DFT results

compound; system; theory; remark; result
MoSi₂(001) [I4/mmm]/Mg₃BN₃(101̄0) [P6₃/mmc]; -; r2SCAN+rVV10 with HSE06 band edges; this method failed a lab check: a barrier's change between two metals on one substrate; "barrier height ΦBn 0.85 eV; barrier height ΦBp 1.72 eV"
Zn(0001)/LaScO₃(001) stack; -; r2SCAN+rVV10 with HSE06 band edges; -; barrier height ΦBn 2.21 eV
Li(110) [Im3̄m]/ThOTe(001) [P4/nmm]; -; r2SCAN+rVV10 with HSE06 band edges; this method failed a lab check: a barrier's change between two metals on one substrate; "barrier height ΦBn -0.39 eV; barrier height ΦBp 0.93 eV"
Fm-3m HoS(100) on P42/mmc PtS(101); -; r2SCAN+rVV10 with HSE06 band edges; "this method failed a lab check: a barrier's change between two metals on one substrate; 4f levels left out"; "barrier height ΦBn 0.62 eV; barrier height ΦBp 0.95 eV"
interface between RhSb and AlAs(110); -; r2SCAN with HSE06 band edges; this method failed its lab check; "barrier height ΦBn 0.97 eV; barrier height ΦBp 1.02 eV"
TiAl(101) [P4/mmm]/Cu₂CdGeS₄(010) [Pmn2₁]; -; r2SCAN+rVV10 with HSE06 band edges; this method failed a lab check: a barrier's change between two metals on one substrate; "barrier height ΦBn 0.83 eV; barrier height ΦBp 0.87 eV"
Mo substituting for Ti at the C54-TiSi₂(111)/Si(001) interface; 1.12×10¹⁴ atoms/cm²; r2SCAN; "an idealized interface; this method failed its lab check"; "electron Schottky barrier height 0.32 eV; hole Schottky barrier height 0.46 eV"
interface between V₃B₂ and Ge(111); -; r2SCAN with HSE06 band edges; this method failed its lab check; "barrier height ΦBn 0.66 eV; barrier height ΦBp -0.01 eV"
Cr(110)/La-ended La₂SiO₅(010) stack; -; r2SCAN+rVV10 with HSE06 band edges; -; barrier height ΦBn 2.05 eV
MgY on AlGaN2(0001); -; r2SCAN with HSE06 band edges; this method failed its lab check; "barrier height ΦBn 0.97 eV; barrier height ΦBp 3.21 eV"
interface between Pt₃Ga and 3C-SiC(110); -; r2SCAN with HSE06 band edges; this method failed its lab check; "barrier height ΦBn 0.67 eV; barrier height ΦBp 1.55 eV"
interface between AuSn and InGaP₂(001); -; r2SCAN with HSE06 band edges; this method failed its lab check; "barrier height ΦBn 0.71 eV; barrier height ΦBp 1.03 eV"